{"formula": "C₇H₁₈Br₂N₄OPdS", "sg": "P1̄", "xc": "r2SCAN+rVV10", "mean electron effective mass [electron masses]": 11.00}
{"formula": "Mg₃Rh₂PdSn₃", "sg": "P6̄2m", "xc": "r²SCAN", "field gradient Vzz (Mg) [×10²¹ V/m²]": 1.16, "field gradient's asymmetry (Mg)": 0.71, "quadrupole coupling size (Mg) [MHz]": 5.59, "highest NQR line (Mg) [MHz]": 1.55, "field gradient Vzz (Rh) [×10²¹ V/m²]": 4.37, "field gradient's asymmetry (Rh)": 0.00}
{"formula": "Ba₁₂MgAu₅", "sg": "Immm", "xc": "r²SCAN", "electrons outside the atoms per formula unit": 0.45}
{"formula": "RbKGa₃", "sg": "I4/mmm", "xc": "r²SCAN", "quadrupole coupling size (K) [MHz]": 0.182, "highest NQR line (K) [MHz]": 0.091}
{"formula": "ordered Ba₀.₇₅Ca₀.₂₅S", "sg": "P4/mmm", "xc": "r2SCAN+rVV10", "calculated band gap [eV]": 2.40}
{"formula": "MgRh2Ga2", "sg": "P4/mbm", "xc": "r²SCAN", "states at the Fermi level [per eV per atom]": 0.28}
{"formula": "Zr₆MoSb₂", "sg": "P6̄2m", "xc": "r²SCAN", "interband ε2 (0.5 eV)": 91, "interband ε2 (0.75 eV)": 58, "interband ε2 (1 eV)": 49, "interband ε2 (1.25 eV)": 36, "interband ε2 (1.5 eV)": 26, "interband ε2 (2 eV)": 21}
{"formula": "Sc₃Ir₂Sn", "sg": "P4/mmm", "xc": "r²SCAN", "elastic constant (C11) [GPa]": 246, "elastic constant (C12) [GPa]": 55.7, "elastic constant (C13) [GPa]": 69.7, "elastic constant (C33) [GPa]": 171, "elastic constant (C44) [GPa]": 41.1, "elastic constant (C66) [GPa]": 46.5}
{"formula": "Mg₃Al₄", "sg": "R3̄m", "xc": "r²SCAN", "elastic constant (C11) [GPa]": 92.0, "elastic constant (C12) [GPa]": 59.2, "elastic constant (C13) [GPa]": 26.8, "elastic constant (C33) [GPa]": 60.8, "elastic constant (C44) [GPa]": 24.9, "elastic constant (C14) [GPa]": 11.1}
{"formula": "TlLaTiS₄", "sg": "P2₁/m", "xc": "r2SCAN+rVV10", "mean Bader charge (Tl) [e]": 0.68, "mean Bader charge (La) [e]": 1.94, "mean Bader charge (Ti) [e]": 1.76, "mean Bader charge (S) [e]": -1.09}
{"formula": "YNi₂Ga₂", "sg": "I4/mmm", "xc": "r²SCAN", "absorption of a small sphere in water (400 to 700 nm) [μm²/μm³]": 23, "absorption of a small sphere in water (700 to 1350 nm) [μm²/μm³]": 5.3}
{"formula": "CrOBr₂", "sg": "Immm", "xc": "r2SCAN+U+rVV10", "volume [Å³ per atom]": 20.2}
{"formula": "cadmium telluride", "sg": "P6₃/m", "xc": "r2SCAN+rVV10 shifted to the HSE06 gap", "calculated onset above band gap [eV]": 0.10, "onset of direct absorption at 10 per μm [eV]": 2.69, "direct absorption at 589 nm [per μm]": 4.3, "efficiency of an ideal solar cell 0.5 μm thick by direct absorption [%]": 25.2}
{"formula": "Ti₄Mn₂In₅", "sg": "P2/m", "xc": "r²SCAN", "remark": "metallic, and in good metals electrons carry most of the heat", "bulk over shear modulus": 1.49, "longitudinal sound speed [km/s]": 4.73, "transverse sound speed [km/s]": 2.82, "mean sound speed [km/s]": 3.12, "Debye temperature [K]": 349, "minimum lattice thermal conductivity [W/(m K)]": 0.81}
{"formula": "CaCo2Ga2B", "sg": "P4/mmm", "xc": "r²SCAN", "nearest neighbours (Co–B) [Å]": 1.96, "nearest neighbours (Co–Ga) [Å]": 2.44, "nearest neighbours (Ca–B) [Å]": 2.76}
{"formula": "NbP₂NCl₁₂", "sg": "C2/c", "xc": "r2SCAN+rVV10", "distance to the next valence band [eV]": 0.00}